Calculated properties

formula & system & theory & remark & result \\
\hline
Al(CH3)2I* → Al(CH3)2* + I* on the Al-terminated D0₂₃ ZrAl3(110) surface & - & harmonic transition-state theory on r2SCAN+rVV10//rev-vdW-DF2 & the same calculation in rev-vdW-DF2 missed its lab check on barriers & log10 of the forward rate constant in s⁻¹ (200 °C) 11.7; log10 of the forward rate constant in s⁻¹ (300 °C) 11.8; log10 of the forward rate constant in s⁻¹ (400 °C) 11.9; log10 of the backward rate constant in s⁻¹ (300 °C, per site at unit coverages) 9.0; log10 of the reaction probability per collision from the gas (300 °C) 0.0 \\
reaction Si2Cl6* → 2 SiCl3* on Si-terminated C54-TiSi2(111) precovered with 5.1 I per nm² & 1.36 nm² cell & harmonic transition-state theory on r2SCAN+rVV10//rev-vdW-DF2 & the same calculation in rev-vdW-DF2 missed its lab check on clean surfaces' barriers; the surface itself rearranges; the barrier may be too low, as DFT didn't follow the whole path; may be too fast, as any rise to the separated fragments isn't counted & log10 of the forward rate constant in s⁻¹ (200 °C) -14.2; log10 of the forward rate constant in s⁻¹ (300 °C) -9.5; log10 of the forward rate constant in s⁻¹ (400 °C) -6.1; log10 of the reaction probability per collision from the gas (300 °C, if the layer doesn't block it) -22.3 \\
the reaction HCOOH* → CHOH* + O* on Mo(110) precovered with 5.3 I per nm² & 1.12 nm² cell & harmonic transition-state theory on r2SCAN+rVV10//rev-vdW-DF2 & the same calculation in rev-vdW-DF2 missed its lab check on clean surfaces' barriers & log10 of the forward rate constant in s⁻¹ (200 °C) 11.7; log10 of the forward rate constant in s⁻¹ (300 °C) 12.0; log10 of the forward rate constant in s⁻¹ (400 °C) 12.2; log10 of the backward rate constant in s⁻¹ (300 °C, per site at unit coverages) 1.6 \\
*CHCCHCHCHO → *CHCCHCHCO + *H over Pt(111) & - & harmonic transition-state theory on rev-vdW-DF2 & this method missed its lab check on barriers & log10 of the forward rate constant in s⁻¹ (200 °C) 9.9; log10 of the forward rate constant in s⁻¹ (300 °C) 10.5; log10 of the forward rate constant in s⁻¹ (400 °C) 10.9; log10 of the backward rate constant in s⁻¹ (300 °C, per site at unit coverages) 3.0; log10 of the reaction probability per collision from the gas (300 °C) 0.0 \\
reaction Rh(CH2CHCHCH2)(Cp)* + H* → Rh(CH2CHCHCH2)* + CpH* on Rh(111) & - & harmonic transition-state theory on optB88-vdW//rev-vdW-DF2 & the same calculation in rev-vdW-DF2 missed its lab check on barriers; an adsorbate's ring lies on the surface, and has nearly left its metal; the saddle is only one stage's, and another may be higher; a lower path, on which other bonds change too, may exist; DFT didn't follow the whole path & log10 of the forward rate constant in s⁻¹ (200 °C, per site at unit coverages) -2.7; log10 of the forward rate constant in s⁻¹ (300 °C, per site at unit coverages) 0.0; log10 of the forward rate constant in s⁻¹ (400 °C, per site at unit coverages) 1.9 \\
reaction NH3* + I* → NH2* + HI* on Al-terminated NiAl(100) & - & harmonic transition-state theory on RPBE//rev-vdW-DF2 & no saddle, and the path may rise further & log10 of the forward rate constant in s⁻¹ (200 °C, per site at unit coverages) -5.9; log10 of the forward rate constant in s⁻¹ (300 °C, per site at unit coverages) -2.4; log10 of the forward rate constant in s⁻¹ (400 °C, per site at unit coverages) 0.0; log10 of the backward rate constant in s⁻¹ (300 °C, per site at unit coverages) 8.6 \\
reaction Ni(dmap)* → Ni* + dmap* on Al-terminated Ni2Al3(10-11) & dmap: 1-dimethylamino-2-propoxide & harmonic transition-state theory on RPBE//rev-vdW-DF2 & an earlier saddle may be higher & log10 of the forward rate constant in s⁻¹ (200 °C) 2.4; log10 of the forward rate constant in s⁻¹ (300 °C) 4.2; log10 of the forward rate constant in s⁻¹ (400 °C) 5.4; log10 of the backward rate constant in s⁻¹ (300 °C, per site at unit coverages) 6.7 \\
dissociation of adsorbed CH2N into adsorbed CH2 and N on the Co/Si-terminated CoSi2(110) surface & - & harmonic transition-state theory on RPBE//rev-vdW-DF2 & - & log10 of the forward rate constant in s⁻¹ (200 °C) -2.6; log10 of the forward rate constant in s⁻¹ (300 °C) 0.0; log10 of the forward rate constant in s⁻¹ (400 °C) 1.9; log10 of the backward rate constant in s⁻¹ (300 °C, per site at unit coverages) -0.1 \\
the reaction Ti(CH3)Cl* → Ti(CH3)* + Cl* on Si/Ti-terminated Ti5Si3(0001) & - & harmonic transition-state theory on r2SCAN+rVV10//rev-vdW-DF2 & the same calculation in rev-vdW-DF2 missed its lab check on barriers; run without spin, with rev-vdW-DF2's change with spin added; the program warned about an electronic state & log10 of the forward rate constant in s⁻¹ (200 °C) 7.6; log10 of the forward rate constant in s⁻¹ (300 °C) 8.5; log10 of the forward rate constant in s⁻¹ (400 °C) 9.1; log10 of the backward rate constant in s⁻¹ (300 °C, per site at unit coverages) 5.2 \\
CH3CH(CH3)OH(a) → CH3CH(CH2)OH(a) + H(a) on Ru(0001) precovered with 1.3 2,3-dimethylbutadiene/nm² & 1.59 nm² cell, dmbd: 2,3-dimethylbutadiene & harmonic transition-state theory on optB88-vdW//rev-vdW-DF2 & the same calculation in rev-vdW-DF2 missed its lab check on clean surfaces' barriers; may be too fast, as any rise to the separated fragments isn't counted & log10 of the forward rate constant in s⁻¹ (200 °C) 5.3; log10 of the forward rate constant in s⁻¹ (300 °C) 6.4; log10 of the forward rate constant in s⁻¹ (400 °C) 7.3 \\
Ni(CH2CHCH2)2* → Ni(CH2CHCH2)(CH2CCH2)* + H* over Ni-terminated δ-phase Ni2Si(100) (setting b < a < c) carrying 22.9 Ni atoms nm⁻² & 1.05 nm² cell & harmonic transition-state theory on r2SCAN+rVV10//rev-vdW-DF2 & the same calculation in rev-vdW-DF2 missed its lab check on clean surfaces' barriers; may include the slab's own magnetism; close to its periodic image, so may depend on the cell's size; an adsorbed state may be short-lived; the program warned about an electronic state; only an estimate, as no saddle converged; may be too fast, as any rise to the separated fragments isn't counted & log10 of the forward rate constant in s⁻¹ (200 °C) 5.1; log10 of the forward rate constant in s⁻¹ (300 °C) 6.4; log10 of the forward rate constant in s⁻¹ (400 °C) 7.4 \\
surface step RuCl4* + AlCl3* → AlCl4* + RuCl3* on the Al/Ru-terminated (110) face of RuAl & - & harmonic transition-state theory on RPBE//rev-vdW-DF2 & close to its periodic image, so may depend on the cell's size; only an estimate, as no saddle converged; further bonds break past the saddle & log10 of the forward rate constant in s⁻¹ (200 °C, per site at unit coverages) 1.8; log10 of the forward rate constant in s⁻¹ (300 °C, per site at unit coverages) 3.8; log10 of the forward rate constant in s⁻¹ (400 °C, per site at unit coverages) 5.2; log10 of the backward rate constant in s⁻¹ (300 °C, per site at unit coverages) 10.5 \\
Ti(CH3)Cl3* dissociation to TiCl3* and CH3* on the Al-terminated Al3Ti(110) surface at a precoverage of 10.7 C nm⁻² & 1.4 nm² cell & harmonic transition-state theory on rev-vdW-DF2 & this method missed its lab check on clean surfaces' barriers; the surface itself rearranges; the layer rearranges into a lower form than its reference; an adsorbed state may be short-lived; it may split as it lands; the layer has a lower arrangement that the search missed; counts from the reactant's rearranged layer; the top may be too high, as its layer is in a higher form than the reactant's; may include a further rebuilding of the surface & log10 of the forward rate constant in s⁻¹ (200 °C) 7.3; log10 of the forward rate constant in s⁻¹ (300 °C) 8.4; log10 of the forward rate constant in s⁻¹ (400 °C) 9.2 \\
the reaction SiClF3* → SiClF2* + F* on Si-terminated Mo5Si3(110) & - & harmonic transition-state theory on RPBE//rev-vdW-DF2 & DFT didn't follow the whole path; the reactant is unbound in this method, so this means little & log10 of the forward rate constant in s⁻¹ (200 °C) 0.5; log10 of the forward rate constant in s⁻¹ (300 °C) 2.5; log10 of the forward rate constant in s⁻¹ (400 °C) 3.8 \\
reaction RhF6* → RhF5* + F* on Si-terminated MnP-type RhSi(011) (axes b < a < c) precovered with 3.8 N(CH3)2 per nm² & 1.58 nm² cell & harmonic transition-state theory on rev-vdW-DF2 & this method missed its lab check on clean surfaces' barriers; the layer rearranges into a higher form than its reference, and a lower one may exist; may be too fast, as any rise to the separated fragments isn't counted & log10 of the forward rate constant in s⁻¹ (200 °C) 10.2; log10 of the forward rate constant in s⁻¹ (300 °C) 10.7; log10 of the forward rate constant in s⁻¹ (400 °C) 11.0 \\
the reaction Si2H6* → SiH3SiH2* + H* on Co/Si-terminated CoSi(100) precovered with 2.6 acac per nm² & 1.56 nm² cell, acac: acetylacetonate & harmonic transition-state theory on r2SCAN+rVV10//rev-vdW-DF2 & the same calculation in rev-vdW-DF2 missed its lab check on clean surfaces' barriers; the surface itself rearranges; the layer rearranges into a higher form than its reference, and a lower one may exist; it may split as it lands; the slab's lower magnetic state isn't used & log10 of the forward rate constant in s⁻¹ (200 °C) 12.3; log10 of the forward rate constant in s⁻¹ (300 °C) 12.4; log10 of the forward rate constant in s⁻¹ (400 °C) 12.5 \\
reaction HfCp2* + H* → Hf(Cp)* + CpH* on Si-terminated HfSi(210) (axes b < c < a) & - & harmonic transition-state theory on rev-vdW-DF2 & this method missed its lab check on barriers; the saddle is only one stage's, and another may be higher; a lower path, on which other bonds change too, may exist; DFT didn't follow the whole path & log10 of the forward rate constant in s⁻¹ (200 °C, per site at unit coverages) -2.3; log10 of the forward rate constant in s⁻¹ (300 °C, per site at unit coverages) 0.5; log10 of the forward rate constant in s⁻¹ (400 °C, per site at unit coverages) 2.5; log10 of the backward rate constant in s⁻¹ (300 °C, per site at unit coverages) 4.7 \\
reaction AlH3(N(CH3)3)* → AlH2(N(CH3)3)* + H* on Al-terminated γ-TiAl(110) precovered with 8.8 CH3 per nm² & 1.37 nm² cell & harmonic transition-state theory on rev-vdW-DF2 & this method missed its lab check on clean surfaces' barriers; the surface itself rearranges; the layer rearranges into a lower form than its reference; it may split as it lands; counts from the reactant's rearranged layer; the search may have missed a lower arrangement of the layer; may include a further rebuilding of the surface; the layer is metastable; may be too fast, as any rise to the separated fragments isn't counted & log10 of the forward rate constant in s⁻¹ (200 °C) 5.1; log10 of the forward rate constant in s⁻¹ (300 °C) 6.5; log10 of the forward rate constant in s⁻¹ (400 °C) 7.5 \\
reaction Al(N(CH3)2)(dmap)* → Al(dmap)* + N(CH3)2* on Al/Cu-terminated η2-CuAl(001) (axes b < c < a) & dmap: 1-dimethylamino-2-propoxide & harmonic transition-state theory on optB88-vdW//rev-vdW-DF2 & the same calculation in rev-vdW-DF2 missed its lab check on barriers & log10 of the forward rate constant in s⁻¹ (200 °C) 1.6; log10 of the forward rate constant in s⁻¹ (300 °C) 3.8; log10 of the forward rate constant in s⁻¹ (400 °C) 5.3; log10 of the backward rate constant in s⁻¹ (300 °C, per site at unit coverages) 6.5 \\
reaction Ir(EtCp)(chd)* → Ir(cyclo[C(CHCH3)CHCHCHCH])(chd)* + H* on Ir(211) & chd: 1,3-cyclohexadiene & harmonic transition-state theory on rev-vdW-DF2 & this method missed its lab check on barriers; an adsorbate's ring lies on the surface, and has nearly left its metal; the saddle is mainly another motion than the bond's breaking & log10 of the forward rate constant in s⁻¹ (200 °C) 9.4; log10 of the forward rate constant in s⁻¹ (300 °C) 9.9; log10 of the forward rate constant in s⁻¹ (400 °C) 10.2; log10 of the backward rate constant in s⁻¹ (300 °C, per site at unit coverages) -1.4 \\
SiH3N(CH3)2* dissociation to N(CH3)2* and SiH3* on the Si-terminated NiSi2(111) surface at a precoverage of 8.7 Cl nm⁻² & 1.15 nm² cell & harmonic transition-state theory on r2SCAN+rVV10//rev-vdW-DF2 & the same calculation in rev-vdW-DF2 missed its lab check on clean surfaces' barriers; the surface itself rearranges; may be too fast, as any rise to the separated fragments isn't counted & log10 of the forward rate constant in s⁻¹ (200 °C) -27.2; log10 of the forward rate constant in s⁻¹ (300 °C) -20.8; log10 of the forward rate constant in s⁻¹ (400 °C) -16.3; log10 of the reaction probability per collision from the gas (300 °C, if the layer doesn't block it) -34.1 \\
reaction AlH2(hfac)* → AlH(hfac)* + H* on Cu(111) & hfac: hexafluoroacetylacetonate & harmonic transition-state theory on optB88-vdW//rev-vdW-DF2 & the same calculation in rev-vdW-DF2 missed its lab check on barriers; a bond is so stretched that an adsorbate may be little more than its pieces; the saddle is mainly another motion than the bond's breaking & log10 of the forward rate constant in s⁻¹ (200 °C) 12.8; log10 of the forward rate constant in s⁻¹ (300 °C) 12.9; log10 of the forward rate constant in s⁻¹ (400 °C) 12.9 \\
reaction HfH(cyclo[CCHCHCHCH])(Cp)* → Hf(cyclo[CCHCHCHCH])(Cp)* + H* on Hf/N-terminated HfN(100) & - & harmonic transition-state theory on RPBE//rev-vdW-DF2 & - & log10 of the forward rate constant in s⁻¹ (200 °C) 1.3; log10 of the forward rate constant in s⁻¹ (300 °C) 3.4; log10 of the forward rate constant in s⁻¹ (400 °C) 4.9; log10 of the backward rate constant in s⁻¹ (300 °C, per site at unit coverages) 7.6 \\
reaction Ti(CH3)(NH3)Cp2* → Ti(NH3)Cp2* + CH3* on N/Ti-terminated TiN(100) & - & harmonic transition-state theory on r2SCAN+rVV10//rev-vdW-DF2 & the same calculation in rev-vdW-DF2 missed its lab check on barriers; only an estimate, as no saddle converged & log10 of the forward rate constant in s⁻¹ (200 °C) 7.4; log10 of the forward rate constant in s⁻¹ (300 °C) 8.4; log10 of the forward rate constant in s⁻¹ (400 °C) 9.1; log10 of the backward rate constant in s⁻¹ (300 °C, per site at unit coverages) 5.6 \\